First-principles data

(11-20) KTlO2 surface (R-3m, no. 166), t_film = 5.2 Å; r²SCAN; CBM depth below vacuum 2.93 eV
(11-20) V4C2PS surface (P-6m2, no. 187), t_film = 6.1 Å; r²SCAN; E_vac − E_F 5.08 eV